When a free-standing (111) film of 5 cation layers cut from polar orthorhombic (Pca21) HfO2 (polar axis c, with 4 HF taken up on each face per 45 Å² cell) is calculated with one-shot HSE06 on r2SCAN+rVV10 orbitals and geometries (remark: not checked against measurements; includes the effect of the field from its faces' net charge), the slab energy in excess of the bulk crystal and free HF at 0 K, divided by the total area of both surfaces is -0.744 J m-2, the relative energy ΔE taking the bulk m-phase (P21/c) and isolated HF at 0 K as zero is -136.8 meV per cation and the E$_{ads}$ per HF on the clean slab (negative if exothermic) is -1.473 eV.

We ran HSE06 on r2SCAN+rVV10 geometries on a substrate-free ZrO$_2$ film with a thickness of 2 cation layers, cut parallel to the (010) plane of the polar Pca21 crystal (bulk P along [001], 2 surface oxygen per face per 27 Å² cell replaced, each by 2 fluorine atoms) (remark: not checked against measurements; the film left that phase as it relaxed, and what it became depends on the search) and found that its slab excess energy over the bulk crystal and isolated HF and H$_2$O at 0 K, divided by the combined area of both faces is -1.457 J m-2, its E$_{rel}$ w.r.t. bulk monoclinic P21/c, HF(g) and H$_2$O(g) at 0 K is -1156.6 meV per cation and its magnitude of the vacuum potential step across the slab is 0.00 eV.

When a substrate-free Hf$_{0.5}$Zr$_{0.5}$O$_2$ film with a thickness of 6 cation layers, cut parallel to the (001) plane of the polar Pca21 crystal ([001] polar axis, layer-by-layer Hf/Zr ordering, H$_2$O adsorption on both faces (3 per face per 26 Å²), faces assigned by as-cut polarity) is calculated with r2SCAN+rVV10 (remark: not checked against measurements; the film left that phase as it relaxed, and what it became depends on the search), the slab energy in excess of the bulk crystal and free H$_2$O at 0 K, divided by the total area of both surfaces is -0.393 J m-2 and the relative energy ΔE taking the bulk m-phase (P21/c) and isolated H$_2$O at 0 K as zero is -68.9 meV per cation.